Simulation summary

We ran revPBE on cubic ordered Sc$_{0.75}$Al$_{0.25}$N (space group Pm-3m, #221) (remark: doubtful: it includes the strain energy of another functional's geometry) and found that its ΔE$_{mix}$ vs. Fm-3m ScN and Fm-3m AlN is 120.9 meV atom⁻¹. When cubic ordered Sc$_{0.25}$Al$_{0.75}$N (space group Pm-3m, #221) is calculated with HSE03 (remark: doubtful: it includes the strain energy of another functional's geometry), the ΔE$_{mix}$ vs. Fm-3m ScN and Fm-3m AlN is 181.9 meV atom⁻¹.